compound	symmetry	case	functional	volume [Å³ per atom]
Na2LaYO4	C2/m	-3% uniaxial strain along [100]	PBEsol	14.6